First-principles data

| compound | space group | system | functional | remark | result |
|---|---|---|---|---|---|
| beta-Ga<sub>2</sub>O<sub>3</sub> | - | Te<sub>O</sub> defect, charge +1, spin 1/2, on the O site with 3 Ga at a mean 1.91 Å, about Cs symmetry, nucleus: Te with 4 Ga at 2.51 to 3.11 Å and 2 O at 2.74 Å, part of the defect and with the most spin | HSE | this charge is never the stable one; the isotropic part lacks core polarization; in a test radical the isotropic part was over 25% off the all-electron value | principal ¹²⁵Te hyperfine value (smallest in size) 284 MHz; principal ¹²⁵Te hyperfine value (middle in size) 285 MHz; principal ¹²⁵Te hyperfine value (largest in size) -2194 MHz |
| non-crystalline Ga-Zn oxide of metal composition Ga:Zn = 1:2 | - | Zn atom (bonded to 4 O at 1.92 to 2.06 Å), quenched, defect-free, sample ID 6 | r²SCAN with semicore states | such values missed their lab check; a learned potential made the glass | quadrupole coupling C_Q of ⁶⁷Zn 19.5 MHz |
| α-cristobalite SiO<sub>2</sub>(101) slab bearing 4.9 single silanols (≡Si-OH) per square nanometer of surface | - | band of the bend of OH bonded to Si (mixed with the rock of CH3 bonded to N; antisymmetric N-C stretch of CH3 bonded to N; the higher in wavenumber of 2 such; one mode per cell) at the reacting site before the step O-Hf(C5H5)(NMe2)2* → O-HfH(C5H5)(NMe2)* + MeN=CH2 (earlier: HfCp(NMe2)3 binds at O-H and loses NMe2 as HNMe2), 1.6 nm² supercell | r²SCAN+rVV10 | not checked against measurements | infrared intensity (per cell, field normal to the surface) 50 km/mol |
| aminated monoclinic HfO2(001), with 3.8 bridging NH2 and 3.8 bridging OH per nm², then modified (added HF: 5.7 per nm²) | - | recoil ejection of F from the surface, 1.06 nm² slab at 0 K, F launched at 8.616 eV along the outward normal from 2.32 Å below the top atom, 1 bond to substrate Hf, single run | r²SCAN molecular dynamics | the fragment may still share charge with the slab where its flight was stopped | rise of the F (at 5.87 fs) 0.54 Å; rise of the F (at 12.2 fs) 1.07 Å; rise of the F (at 17.88 fs) 1.52 Å; rise of the F (at 25.07 fs) 2.06 Å; rise of the F (at 31.29 fs) 2.50 Å; rise of the F (at 39.08 fs) 3.04 Å |
| wurtzite GaN | P63mc | Mn on Ga's site next to a vacancy of N, charge +1, spin 2, about Cs symmetry, nucleus: Ga with 4 N at 1.94 to 1.96 Å, 3.13 Å from the atom with the most spin, mean of 2 alike | DD-PBE0 on HSE06 geometries | the isotropic part lacks core polarization | isotropic ⁶⁹Ga hyperfine coupling a 16.7 MHz; axial ⁶⁹Ga hyperfine coupling b (A∥ = a + 2b) 1.15 MHz |
| diffusion of the pair of substitutional Al and a vacancy on Ti sites along the (011) twin boundary in C54 TiSi2 | - | with a the shortest axis and c the longest | RPBE | not checked against measurements | segregation energy from the same defect in bulk TiSi2 (negative if bound) -0.89 eV |
| SiH2CH3 adsorbed on Si-terminated NbSi2(10-12) precovered with 6.5 Br per nm² | - | 1.53 nm² cell | RPBE//rev-vdW-DF2 | the same calculation in rev-vdW-DF2 missed its lab check on clean surfaces; the surface itself rearranges | formation energy (against CH4(g), SiH4(g) and H2(g)) 1.07 eV; change in adsorption energy from the clean surface (positive if weaker) 1.14 eV |
| RhSi | Pnma | dissolved Pt, rich limits set by the pure elements or spontaneous vacancies, ignoring other compounds | RPBE on r²SCAN geometries | the same calculation in r2SCAN missed its lab check; this route is in doubt | equilibrium activation energy of diffusion by Si vacancies, from its most stable site (Rh-rich) 2.44 eV; equilibrium activation energy of diffusion by Si vacancies, from its most stable site (Si-rich) 7.18 eV |
| wurtzite ZnO with Co on 16.7% of the cation sites | - | stress-free, one quasi-random Zn40Co8O48 cell | GGA-PBEsol | not checked against measurements | lattice constant a 3.223 Å; lattice constant c 5.211 Å |
| 4H-SiC | - | Ga<sub>Si</sub>-Ga<sub>Si</sub> associate, 4H polytype, charge -1, spin 1/2, on the hexagonal site of Si and the hexagonal site of Si, about Cs symmetry, nucleus: Si with 4 C at 1.83 to 1.89 Å, 1.83 Å from the atom with the most spin | DD-PBE0 on HSE06 geometries | - | net spin on the atom (in its Voronoi cell) 0.003 electrons |
| elementary step SiH<sub>2</sub>Cl<sub>2</sub>* → SiH<sub>2</sub>Cl* + Cl* on the F-precovered (5.1 per nm²) Si-terminated IrSi(011) surface, axes b < a < c | - | 1.57 nm² surface supercell | harmonic transition-state theory on optB88-vdW//rev-vdW-DF2 | the same calculation in rev-vdW-DF2 missed its lab check on clean surfaces' barriers; any barrier to entering the layer is left out; only an estimate, as no saddle converged | log10 of the reaction probability per collision from the gas (300 °C, if the layer doesn't block it) -5.1 |
| added oxygen atom in amorphous W<sub>2</sub>C | - | in one cell, at the highest saddle of the easiest endless path, with nearby atoms W 1.95, W 1.99, W 2.07, W 2.38, W 2.47 Å away, without zero-point energy | r²SCAN | not checked against measurements; for H in metallic glasses such barriers are mostly above the measured ones; a learned potential made the glass | activation energy of diffusion 2.78 eV |
| Ir(acac)(cod) + SiH<sub>2</sub>Cl<sub>2</sub> → Ir(SiHCl<sub>2</sub>)(cod) + Hacac (gas phase) | - | Hacac: acetylacetone (enol), acac: acetylacetonate, cod: 1,5-cyclooctadiene | PBE0-D3(BJ)//ωB97X-D3(BJ) | not checked against measurements | transition-state enthalpy at 298 K (relative to the separated reactants, singlet path, step 2 of 2) 22.5 kJ/mol |
| cristobalite-like GeSe2 | I-42d | Ru on Ge's site | HSE | a further charge may be stable | highest stable charge 1 e; lowest stable charge -3 e |
| monoclinic ZrO2 | P21/c | Fe on Zr's site, net spin 6 μB at charge +2 and 5 μB at charge +1 | HISS | the host also self-traps holes; such barriers missed their lab check, and real ones can be far lower | classical capture barrier from the configuration-coordinate curves (hole capture at charge +1) 0.04 eV; Marcus capture barrier (hole capture at charge +1) 0.04 eV |
| amorphous In-Ga-Zn oxide (In:Ga:Zn = 5:1:6) | - | O atom (bonded to 2 In and 2 Zn; 3.55 Å from the defect) at interstitial H (charge -1; as a hydroxyl; nearest metals In at 2.7 Å, Zn at 2.7 Å, Ga at 2.8 Å, Zn at 2.8 Å and Zn at 3.3 Å) | LAK on r²SCAN geometries | such values missed their lab check; a learned potential made the glass; it may ionize in a larger cell; metals trap two of the electrons, and in HSE06 such forms are almost never as stable as charge +1 | quadrupole coupling C_Q of ¹⁷O -1.98 MHz |
| amorphous In-Ga-Zn oxide (In:Ga:Zn = 2:3:1) | - | In atom (bonded to 6 O; 3.60 Å from the defect) at an O vacancy (charge +2; the missing O was bonded to 2 In, 1 Ga and 1 Zn; nearest metals In at 2.1 Å, Ga at 2.2 Å, In at 2.3 Å, Zn at 2.6 Å and In at 3.2 Å) | r²SCAN | such values missed their lab check, which had only other elements; a learned potential made the glass | quadrupole coupling C_Q of ¹¹⁵In -121 MHz; field-gradient asymmetry η 0.33 |
| (01-12) GaF<sub>3</sub> with one additional GaF<sub>3</sub> unit | - | ligand transfer F* + HCl → Cl* + HF, which hands Cl to the added Ga atom (originally bonded to 6 F), surface unit cell of 2.01 nm² | HSE06-D3(BJ)//r²SCAN+rVV10 | r2SCAN+rVV10 missed its lab check on barriers; a barrierless path may exist; a surface atom is also pulled from its site; the product has a lower form; the saddle may be that of another motion | overall barrier (largest rise from any state to a later one, desorption included) 1.26 eV |
| a single In adatom on bare NiAl(110) | - | - | RPBE | the same calculation in r2SCAN+rVV10 missed its lab check on barriers | hopping diffusion barrier in the easiest direction 0.010 eV; hopping diffusion barrier in the second easiest direction 0.266 eV |
| RuSi | Pm-3m | Pd migration by the vacancy mechanism, on Si's site, paired with a vacancy of Si | PBEsol on r²SCAN geometries | the same calculation in r2SCAN missed its lab check; may not be converged with the cell's size | activation energy of diffusion at a fixed vacancy concentration 3.35 eV |
| non-crystalline In-Ga oxide of metal composition In:Ga = 1:5 | - | O atom (bonded to 1 In and 2 Ga; 3.46 Å from the defect) at interstitial H (charge -1; as a hydroxyl; nearest metals Ga at 2.3 Å, Ga at 2.7 Å, Ga at 2.7 Å, Ga at 2.7 Å and In at 2.8 Å) | LAK on r²SCAN geometries | such values missed their lab check; a learned potential made the glass; metals trap two of the electrons, and in HSE06 such forms are almost never as stable as charge +1; includes a lasting rearrangement of the glass | quadrupole coupling C_Q of ¹⁷O 5.74 MHz |
| amorphous Al<sub>2</sub>O<sub>3</sub> bearing 7.2 OH groups per square nanometer | - | C atom (bonded to 3 H and N; one of 10 alike) of intact adsorbed Ta(NMe2)5, areal coverage of 0.45 per square nanometer | r²SCAN ΔSCF on r²SCAN+rVV10 geometries | its lab check passed, but had no case like this; one small patch, and a learned potential made the glass; the surface is metastable, as it has a lower form; partly dissociated, with a bond stretched by over 18%; at best metastable, as a reacted form is lower; a bond of the surface opens | core-level C 1s binding energy (from the vacuum level of the adsorbate-free surface, calibrated to one measured line) 290.30 eV |
| dissociation of adsorbed Si<sub>2</sub>H<sub>6</sub> into 2 adsorbed SiH<sub>3</sub> on Rh(211) at a Cl precoverage of 5.6 nm⁻² | - | 1.07 nm² surface supercell | rev-vdW-DF2 | this method missed its lab check on clean surfaces' barriers; an adsorbed state may be short-lived; the path may rise further; only an estimate, as no saddle converged; the top lies below the separated reactants or products | reverse activation barrier from the separately adsorbed products 3.94 eV |
| amorphous Y<sub>2</sub>O<sub>3</sub> network | - | reaction Y-O + HCl → Y-Cl + H-O of one molecule with one Y-O bond, at one 2.32 Å Y–O bond chosen for a low-energy transition state, attacked Y bonded to 6 O, leaving O bonded to 3 Y at 96° and 131° to that bond, before the molecule arrives | r²SCAN+rVV10 | a learned potential made the glass | Bader charge of the attacked Y 2.19 e; Bader charge of the leaving O -1.45 e |